GGA-PBEsol gives grain boundary diffusion of Ga along the Σ5 (210)[001] symmetric tilt grain boundary in fcc Rh (remark: the same calculation in r2SCAN missed its lab check) a migration barrier of the pair of substitutional Ga and a vacancy on Rh sites (along [001]) of 1.27 eV, a migration barrier of the pair of substitutional Ga and a vacancy on Rh sites (along [1-20]) of 1.63 eV, a migration barrier of the Ga interstitial or interstitialcy (along [001]) of 1.29 eV and a migration barrier of the Ga interstitial or interstitialcy (along [1-20]) of 1.90 eV.